{"formula": "Hf0.5Zr0.5O2 (polar orthorhombic Pca2₁) doped with Mg on 3.12% of the cation sublattice and charge-balanced by vacancies on 1.56% of O sites", "case": "clamped to the polar phase's (111) plane at -2% biaxial strain, in its own lowest orientation, one quasi-random Zr16Hf15MgO63 cell", "xc": "HSE06 on r²SCAN+rVV10 geometries", "remark": "not checked against measurements", "theoretical energy band gap (counting any defect levels) [eV]": 5.29}
{"formula": "monoclinic hafnium(IV) oxide", "sg": "P21/c, monoclinic", "case": "strontium-for-hafnium substitution, in the growth that favours it most, with chemical potentials relative to the elements of -5.72 eV for Sr and -9.21 eV for Hf", "xc": "r²SCAN with HSE06 band edges + a polaron self-interaction correction", "remark": "not checked against measurements", "E_form at the VBM (q = -1) [eV]": 5.49}